{"formula": "Al6N5As", "sg": "R3", "xc": "rSCAN", "harmonic mean of the directional hole effective masses [m₀]": 0.848}
{"formula": "tetragonal CsGeN", "sg": "P4/nmm", "xc": "LDA", "harmonic mean of the directional hole effective masses [m₀]": 2.457}
{"formula": "Cu2ZnSiS4", "sg": "Ama2", "xc": "PBEsol", "harmonic mean of the directional hole effective masses [m₀]": 0.507}
{"formula": "triclinic C9H11ClN2O", "sg": "P-1", "case": "at 1 GPa", "xc": "SCAN+rVV10", "remark": "doubtful", "harmonic mean of the directional hole effective masses [m₀]": 1.707}